First-principles data

the aqueous cleavage of the Si-H bond of Si(GeH3)2(SiH3)-H (a cluster model of SiGe) by F⁻, 3 further explicit waters, etchant at 1 mol/L, associative path by PBE0-D3(BJ)/SMD//B3LYP-D4 (remark: this method missed its lab check) -> free energy of the pre-reaction complex with respect to the isolated reactants at 25 °C 36.5 kJ mol⁻¹, Gibbs free energy of the first transition state (Si-F bond formation) relative to the separated reactants at 25 °C 61.9 kJ mol⁻¹, ΔG_IM relative to the sum of the isolated reactants (adduct intermediate, T = 25 °C) 56.5 kJ mol⁻¹, free energy of the second transition state (Si–H bond breaking and hydrogen transfer) with respect to the isolated reactants at 25 °C 123.7 kJ mol⁻¹, G(product complex) − G(separated reactants) at 25 °C 9.5 kJ mol⁻¹
alpha-Al2O3, Si_Al-N_O, charge 0, atom: N with 1 Si at 1.72 Å and 3 Al at 1.86 to 1.96 Å, part of the defect by HSE06 ΔSCF on r2SCAN geometries (remark: such values missed their lab check) -> N 1s core-level binding energy shift relative to substitutional N on the O site in charge state -1 1.24 eV
cyclo[C(CH2CH3)CH2CH2CH2CH] adsorbed on Ru(10-15) by rev-vdW-DF2 -> minimum adsorbate–surface H–Ru distance 1.94 angstrom, minimum adsorbate–surface C–Ru distance 2.12 angstrom, longest intra-adsorbate C-C bond length 1.54 angstrom, internal C-H bond length of the adsorbate 1.16 angstrom
the gas-phase ion-pair formation e⁻ + SiCpMe2 → SiCpMe⁺ + CH3⁻ + e⁻ by r2SCAN-D4//ωB97X-D3(BJ) (remark: not checked against measurements) -> thermochemical threshold at 0 K 9.20 eV
the aqueous cleavage of the Si-Si bond of SiH2(OH)-SiH(SiH3)2 (a cluster model of silicon) by OH⁻, 3 further explicit waters, etchant at 1 mol/L, direct path with no adduct by PBE0-D3(BJ)/SMD//B3LYP-D4 (remark: this method missed its lab check) -> free energy of the pre-reaction complex with respect to the isolated reactants at 25 °C -18.2 kJ mol⁻¹, ΔG‡ relative to separated reactants at 25 °C (TS1: Si–O forming, Si–Si breaking, H transfer) 53.8 kJ mol⁻¹, ΔG(INT) relative to isolated reactants (bond cleaved, new group on central atom, T = 25 °C) -27.9 kJ mol⁻¹, Gibbs free energy of the second transition state (H transfer) relative to the separated reactants at 25 °C -19.4 kJ mol⁻¹, G(product complex) − G(separated reactants) at 25 °C -76.2 kJ mol⁻¹
CH3N(C)CHCH(O)N(CH)CH3* → CH3N(C)CH(O)CHN(C)CH3* + H* on Co(0001) by r2SCAN+rVV10//rev-vdW-DF2 (remark: the same calculation in rev-vdW-DF2 missed its lab check; its magnetic state may differ from rev-vdW-DF2's) -> activation energy from the adsorbed reactant 0.36 eV
β-Ga2O3 (C2/m, No. 12), V_O-V_Ga, charge 0, spin 1/2, on the Ga site with 4 O at a mean 1.84 Å and the O site with 3 Ga at a mean 1.91 Å, about Cs symmetry, nucleus: Ga with 6 O at 1.96 to 2.03 Å, part of the defect, 3.67 Å from the atom with the most spin by r2SCAN on HSE06 geometries -> ⁶⁹Ga quadrupolar coupling constant C_Q 18.1 MHz, N↑ − N↓ in the atom's Voronoi cell -0.001 electrons
N4 Si3 (P6_3/m, No. 176), β-Si3N4-type phase, (01-10)[2-1-10] slip system, shear with all other strains free to relax by r2SCAN meta-GGA (remark: on a k-mesh that may miss the band edges) -> computed band gap at 0% shear strain 4.99 eV, computed band gap at 1.4% shear strain 4.99 eV, computed band gap at 3.5% shear strain 4.97 eV, computed band gap at 7% shear strain 4.86 eV, computed band gap at 10.5% shear strain 4.53 eV, computed band gap at 14% shear strain 4.16 eV
α-quartz SiO2, Al_Si-Al_Si, charge -1, spin 1/2, about C1 symmetry, nucleus: Al with 4 O at 1.70 to 1.82 Å, part of the defect, 1.82 Å from the atom with the most spin by DD-PBE0 on HSE06 geometries -> aluminum-27 nuclear quadrupole coupling eQV_zz/h 11.6 MHz, N↑ − N↓ in the atom's Voronoi cell -0.005 electrons
2H-MoS2 (P6_3/mmc, No. 194), point defect Gd_Mo by G0W0 from r2SCAN + r2SCAN+rVV10 relaxation energies (remark: not converged with the cell's size; the carriers may be the host's own; a doubtful quasiparticle; not checked against measurements; 4f levels left out) -> acceptor ionization energy (0/-1) 0.18 eV
solid In(C5H10NOS)(Et)2 (C5H10NOS has SMILES CCN(CC)C(=O)[S-]), molecules joined by long bonds, space group P21/c, 4 formula units per primitive cell by rev-vdW-DF2 -> ρ_calc 1.714 g/cm3, lattice parameter along the unique axis 7.853 angstrom, lowest optic mode frequency at the Brillouin-zone centre 26 cm-1
Si dangling bond back-bonded to two N and one O near the Si4O5N2/Si(001) interface, 4.1 Å into the amorphous Si4O5N2 from interface 1, total charge 0, reaction: Si-F + H2O → Si-OH + HF by HSE06 hybrid DFT (remark: one path at one site in one model; an end point may not be fully relaxed; the products have a lower arrangement; not checked against measurements) -> energy of the final state with respect to the neutral passivated site alone and a free H2O molecule 0.81 eV